DFT results

* slab model of the antipolar orthorhombic Pbca Hf₀.₅Zr₀.₅O₂ (210) surface (free-standing, 7 cation layers), 10.0 x 5.2 x 5.1 Å reference cell for hkl, interleaved Hf and Zr planes, uncovered surfaces: r²SCAN+rVV10 (remark: not checked against measurements) effective coordination number in cation layer 1 (counted from the face with the higher vacuum level) 4.5, effective coordination number in cation layer 2 (counted from the face with the higher vacuum level) 6.7, effective coordination number in cation layer 3 (counted from the face with the higher vacuum level) 6.8, effective coordination number in cation layer 4 (counted from the face with the higher vacuum level) 6.8, effective coordination number in cation layer 5 (counted from the face with the higher vacuum level) 6.9, effective coordination number in cation layer 6 (counted from the face with the higher vacuum level) 6.7
* a free-standing (110) film of 4 cation layers cut from non-polar orthorhombic (Pbcn) HfO2, indexed on a 4.9 × 5.7 × 5.2 Å cell, bare: r²SCAN+rVV10 (remark: not checked against measurements) effective coordination number in cation layer 1 (counted from the surface, mean of both faces) 5.3, effective coordination number in cation layer 2 (counted from the surface, mean of both faces) 5.9
* isolated slab with 2 metal-atom layers built from bulk ferroelectric Pca21 ZrO₂ in the (001) orientation, P along [001], double-sided H₂O adsorption (2 per face) with 1 H⁺ removed at P+ and re-adsorbed at P−, all per 27 Å² cell: r²SCAN+rVV10 (remark: not checked against measurements) effective coordination number in cation layer 1 (counted from the polarization's positive face) 6.7, effective coordination number in cation layer 2 (counted from the polarization's positive face) 6.7
* a free-standing (101) film of 6 cation layers cut from rutile (P42/mnm) TiO2, 2×1 cell, with 2 NH3 taken up on each face per 50 Å² cell: r²SCAN+rVV10 (remark: not checked against measurements) effective coordination number in cation layer 1 (counted from the surface, mean of both faces) 4.7, effective coordination number in cation layer 2 (counted from the surface, mean of both faces) 5.7, effective coordination number in cation layer 3 (counted from the surface, mean of both faces) 5.9